{"formula": "Ta2NbWCo12", "sg": "I4/mmm, no. 139", "xc": "MACE-MPA-0 (machine-learned potential)", "polycrystalline transverse sound velocity [km/s]": 3.280, "Debye temperature from elastic wave velocities [K]": 474.1}
{"formula": "ordered Hg0.25Mg0.625Zn0.125S0.5Te0.5", "sg": "P1, no. 1", "xc": "MACE-MPA-0+D3(BJ) (machine-learned potential)", "polycrystalline transverse sound velocity [km/s]": 1.549, "Debye temperature from elastic wave velocities [K]": 172.2}
{"formula": "Al3Co", "sg": "Pm-3m, no. 221", "xc": "PBEsol", "polycrystalline transverse sound velocity [km/s]": 3.953, "Debye temperature from elastic wave velocities [K]": 552.9, "maximum zone-centre phonon frequency ω_max of the modelled cell [cm⁻¹]": 408.6}
{"formula": "ordered Al0.375In0.25Ga0.375N", "sg": "P-4, no. 81", "xc": "MACE-MPA-0 (machine-learned potential)", "polycrystalline transverse sound velocity [km/s]": 4.158, "Debye temperature from elastic wave velocities [K]": 598.4}
{"formula": "ordered Cd0.5Hg0.5InAlO4", "sg": "Pm, no. 6", "xc": "MACE-MPA-0 (machine-learned potential)", "polycrystalline transverse sound velocity [km/s]": 2.334, "Debye temperature from elastic wave velocities [K]": 335.1}
{"formula": "Mg3ZnCd2S3Se3", "sg": "Cm, no. 8", "xc": "PET-MAD-S 1.6 (machine-learned potential)", "polycrystalline transverse sound velocity [km/s]": 2.267, "Debye temperature from elastic wave velocities [K]": 260.3}
{"formula": "ordered Hf0.5Ti0.5NiSn", "sg": "Pmn2_1, no. 31", "xc": "r2SCAN", "polycrystalline transverse sound velocity [km/s]": 3.005, "Debye temperature from elastic wave velocities [K]": 379.4}
{"formula": "Ti2TaVO8", "sg": "P1", "xc": "SevenNet-0 (machine-learned potential)", "polycrystalline transverse sound velocity [km/s]": 3.685, "Debye temperature from elastic wave velocities [K]": 549.1}
{"formula": "ordered Ba0.25Sr0.75Si2", "sg": "R32, no. 155", "xc": "r2SCAN+rVV10", "polycrystalline transverse sound velocity [km/s]": 3.197, "Debye temperature from elastic wave velocities [K]": 368.3}
{"formula": "ordered Si1.5Sn0.5C", "sg": "P321, no. 150", "xc": "SevenNet-l3i5 (machine-learned potential)", "polycrystalline transverse sound velocity [km/s]": 3.504, "Debye temperature from elastic wave velocities [K]": 473.6}
{"formula": "Si4GeC3", "sg": "P-43m, no. 215", "xc": "SevenNet-l3i5 (machine-learned potential)", "polycrystalline transverse sound velocity [km/s]": 4.562, "Debye temperature from elastic wave velocities [K]": 640.9}
{"formula": "Au3Y3Se5S", "sg": "R3, no. 146", "xc": "PET-OMat-S (machine-learned potential)", "polycrystalline transverse sound velocity [km/s]": 1.311, "Debye temperature from elastic wave velocities [K]": 145.6}
{"formula": "ordered Si0.125Ge0.875", "sg": "P-43m, no. 215", "xc": "Tersoff (force field)", "polycrystalline transverse sound velocity [km/s]": 3.397, "Debye temperature from elastic wave velocities [K]": 397.0}
{"formula": "SrBaPbF6", "sg": "P3m1, no. 156", "xc": "SevenNet-0 (machine-learned potential)", "polycrystalline transverse sound velocity [km/s]": 2.195, "Debye temperature from elastic wave velocities [K]": 276.7}
{"formula": "ordered In0.6Al0.4P", "sg": "R3m, no. 160", "xc": "PBEsol", "polycrystalline transverse sound velocity [km/s]": 3.049, "Debye temperature from elastic wave velocities [K]": 354.2}
{"formula": "ordered AlIn0.5Ga1.5As2N", "sg": "Cm, no. 8", "xc": "PET-MAD-S 1.6 (machine-learned potential)", "polycrystalline transverse sound velocity [km/s]": 3.121, "Debye temperature from elastic wave velocities [K]": 388.1}
{"formula": "TiSn3S4Te3Se", "sg": "Cm, no. 8", "xc": "PET-OMAD-S (machine-learned potential)", "polycrystalline transverse sound velocity [km/s]": 1.755, "Debye temperature from elastic wave velocities [K]": 196.7}
{"formula": "ordered In0.5Ga0.5AlSe3", "sg": "R3, no. 146", "xc": "MACE-MPA-0 (machine-learned potential)", "polycrystalline transverse sound velocity [km/s]": 1.823, "Debye temperature from elastic wave velocities [K]": 216.2}
{"formula": "CuAu-ordered In0.5Ga0.5P", "sg": "P-4m2, no. 115", "xc": "PBE", "polycrystalline transverse sound velocity [km/s]": 2.992, "Debye temperature from elastic wave velocities [K]": 345.3}
{"formula": "ordered SrCaSn0.25Ge0.75", "sg": "Pm, no. 6", "xc": "PET-OMat-S (machine-learned potential)", "polycrystalline transverse sound velocity [km/s]": 2.310, "Debye temperature from elastic wave velocities [K]": 239.8}
{"formula": "ordered KMgSb0.5As0.5", "sg": "Imma, no. 74", "xc": "SevenNet-l3i5 (machine-learned potential)", "polycrystalline transverse sound velocity [km/s]": 2.018, "Debye temperature from elastic wave velocities [K]": 214.3}
{"formula": "ordered ZrMo1.5W0.5N3", "sg": "Cm, no. 8", "xc": "PET-MAD-S 1.6 (machine-learned potential)", "polycrystalline transverse sound velocity [km/s]": 3.887, "Debye temperature from elastic wave velocities [K]": 581.5}
{"formula": "MgCdZnS3", "sg": "C222_1, no. 20", "xc": "PET-OMAD-S (machine-learned potential)", "polycrystalline transverse sound velocity [km/s]": 2.346, "Debye temperature from elastic wave velocities [K]": 280.2}
{"formula": "Nb6PtAu", "sg": "Pm-3, no. 200", "xc": "r2SCAN+rVV10", "polycrystalline transverse sound velocity [km/s]": 2.759, "Debye temperature from elastic wave velocities [K]": 353.5}